Calculated properties

r2SCAN on r2SCAN+rVV10 geometries run on bare a-HfO2, reacted H2O (split into OH (on Hf) and H (on O)), adsorption density 0.84 nm⁻² (remark: one small patch, and a learned potential made the glass; other products may be lower) finished: shift of the vacuum level by the adsorbate (relative to the adsorbate-free surface) = -0.25 eV
r2SCAN on r2SCAN+rVV10 geometries run on β-Si3N4 (0001) surface without adsorbates, intact adsorbed trisilylamine, adsorption density 0.67 nm⁻² (remark: the surface is metastable, as it has a lower form; at best metastable, as a reacted form is lower) finished: shift of the vacuum level by the adsorbate (relative to the adsorbate-free surface) = -0.99 eV
r2SCAN on r2SCAN+rVV10 geometries run on bare GaN(10-10), intact adsorbed RuCp2, coverage 1.01 per nm² (remark: partly dissociated, with a bond stretched by over 18%) finished: shift of the vacuum level by the adsorbate (relative to the adsorbate-free surface) = -1.00 eV